corundum (alumina), Hᵢ–N_{O} complex, charge 0, C1 symmetry, atom: the defect's N, with 1 H and 4 Al as neighbours / r2SCAN meta-GGA / on-site force constant (stiffest axis, with all other atoms held): 49.6 eV/Å² / on-site force constant (middle axis, with all other atoms held): 30.3 eV/Å² / on-site force constant (softest axis, with all other atoms held): 20.2 eV/Å²
CuAu-I ordered InGaAs2 (space group P-4m2), Si on Ga's site next to interstitial H, In and Ga in alternate (001) planes (the real alloy is mostly random), charge 0, Cs symmetry, atom: the defect's H, with 1 Si as neighbours / r2SCAN meta-GGA / on-site force constant (stiffest axis, with all other atoms held): 13.6 eV/Å² / on-site force constant (middle axis, with all other atoms held): 2.95 eV/Å² / on-site force constant (softest axis, with all other atoms held): 2.43 eV/Å² / harmonic zero-point energy with H less that with D: 65 meV
alpha-quartz SiO2 (space group P3221), C on O's site next to interstitial H, charge -1, C1 symmetry, atom: the defect's C, with 1 H and 2 Si as neighbours / r2SCAN meta-GGA / on-site force constant (stiffest axis, with all other atoms held): 52.3 eV/Å² / on-site force constant (middle axis, with all other atoms held): 46.9 eV/Å² / on-site force constant (softest axis, with all other atoms held): 6.17 eV/Å²
4H-silicon carbide, N_{C}–N_{C} complex, 4H polytype, charge 0, Cs symmetry, atom: the defect's N with the shorter distance to its nearest Si, with 3 Si as neighbours / r2SCAN meta-GGA / on-site force constant (stiffest axis, with all other atoms held): 26.9 eV/Å² / on-site force constant (middle axis, with all other atoms held): 25.3 eV/Å² / on-site force constant (softest axis, with all other atoms held): 9.79 eV/Å²
cubic gallium arsenide, point defect P_{Ga}, charge +1, Td symmetry, atom: the defect's P, with 4 As as neighbours / r2SCAN meta-GGA (remark: the cell may be too small) / on-site force constant (stiffest axis, with all other atoms held): 8.20 eV/Å² / on-site force constant (middle axis, with all other atoms held): 8.16 eV/Å² / on-site force constant (softest axis, with all other atoms held): 8.15 eV/Å²
diamond cubic Si (space group Fd-3m), C on Si's site next to S on Si's site, charge 0, C3v symmetry, atom: the defect's C, with 3 Si as neighbours / r2SCAN meta-GGA / on-site force constant (stiffest axis, with all other atoms held): 23.1 eV/Å² / on-site force constant (middle axis, with all other atoms held): 22.4 eV/Å² / on-site force constant (softest axis, with all other atoms held): 5.02 eV/Å²
wurtzite AlN (space group P63mc), Ga on Al's site next to interstitial H, charge +1, Cs symmetry, atom: the defect's H, with 1 N as neighbours / r2SCAN meta-GGA (remark: the structure may be metastable in r2SCAN) / on-site force constant (stiffest axis, with all other atoms held): 44.9 eV/Å² / on-site force constant (middle axis, with all other atoms held): 1.19 eV/Å² / on-site force constant (softest axis, with all other atoms held): 0.98 eV/Å² / harmonic zero-point energy with H less that with D: 79 meV
β-Si3N4 (space group P63/m), B on Si's site next to Si on N's site, charge +1, C1 symmetry, atom: the defect's B, with 3 N and 1 Si as neighbours / r2SCAN meta-GGA / on-site force constant (stiffest axis, with all other atoms held): 30.5 eV/Å² / on-site force constant (middle axis, with all other atoms held): 27.2 eV/Å² / on-site force constant (softest axis, with all other atoms held): 12.5 eV/Å²
h-boron nitride (space group P6₃/mmc), Hᵢ–C_{B} complex, at the measured lattice, charge 0, C3v symmetry, atom: the defect's H, with 1 C as neighbours / r2SCAN meta-GGA / on-site force constant (stiffest axis, with all other atoms held): 33.3 eV/Å² / on-site force constant (middle axis, with all other atoms held): 6.72 eV/Å² / on-site force constant (softest axis, with all other atoms held): 6.69 eV/Å² / harmonic zero-point energy with H less that with D: 100 meV
cubic diamond (carbon), Cᵢ–Cᵢ complex, charge +1, C2h symmetry, atom: the other of the defect's two C, with 3 C as neighbours / r2SCAN meta-GGA (remark: the defect has a further local mode, which wasn't calculated) / on-site force constant (stiffest axis, with all other atoms held): 115.2 eV/Å² / on-site force constant (middle axis, with all other atoms held): 81.1 eV/Å² / on-site force constant (softest axis, with all other atoms held): 18.8 eV/Å²
InGaZnO₄ (IGZO) (space group P2/m), N_{O}–Al_{Ga} complex, Ga and Zn ordered in rows, charge +2, C1 but nearly Cs symmetry, atom: the defect's Al, with 4 O and 1 N as neighbours / r2SCAN meta-GGA (remark: the defect has a further local mode, which wasn't calculated) / on-site force constant (stiffest axis, with all other atoms held): 31.3 eV/Å² / on-site force constant (middle axis, with all other atoms held): 27.6 eV/Å² / on-site force constant (softest axis, with all other atoms held): 18.2 eV/Å²
monoclinic ZrO2 (space group P21/c), C on O's site next to interstitial H, charge +3, at a 3-fold site of O, C1 symmetry, atom: the defect's C, with 1 H, 2 O and 3 Zr as neighbours / r2SCAN meta-GGA / on-site force constant (stiffest axis, with all other atoms held): 50.5 eV/Å² / on-site force constant (middle axis, with all other atoms held): 29.9 eV/Å² / on-site force constant (softest axis, with all other atoms held): 20.0 eV/Å²
monoclinic hafnium oxide, point defect Oᵢ, charge +2, C1 symmetry, atom: the defect's O, with 2 O and 2 Hf as neighbours / r2SCAN meta-GGA / on-site force constant (stiffest axis, with all other atoms held): 23.1 eV/Å² / on-site force constant (middle axis, with all other atoms held): 13.9 eV/Å² / on-site force constant (softest axis, with all other atoms held): 7.17 eV/Å²
wurtzite gallium nitride (space group P6₃mc), P_{N}–Ca_{Ga} complex, charge +1, C1 symmetry, atom: the defect's P, with 1 N, 3 Ga and 1 Ca as neighbours / r2SCAN meta-GGA / on-site force constant (stiffest axis, with all other atoms held): 28.6 eV/Å² / on-site force constant (middle axis, with all other atoms held): 20.0 eV/Å² / on-site force constant (softest axis, with all other atoms held): 17.5 eV/Å²
Si₂N₂O (disilicon dinitride oxide) (space group Cmc2₁), Hᵢ–F_{O} complex, charge -2, C1 symmetry, atom: the defect's H, with 1 Si as neighbours / r2SCAN meta-GGA (remark: the structure may be metastable in r2SCAN) / on-site force constant (stiffest axis, with all other atoms held): 11.6 eV/Å² / on-site force constant (middle axis, with all other atoms held): 4.53 eV/Å² / on-site force constant (softest axis, with all other atoms held): 3.38 eV/Å² / harmonic zero-point energy with H less that with D: 68 meV
wurtzite zinc oxide, N_{O}–Al_{Zn} complex, charge 0, Cs symmetry, atom: the defect's N, with 1 Al and 3 Zn as neighbours / r2SCAN meta-GGA / on-site force constant (stiffest axis, with all other atoms held): 26.0 eV/Å² / on-site force constant (middle axis, with all other atoms held): 16.6 eV/Å² / on-site force constant (softest axis, with all other atoms held): 15.8 eV/Å²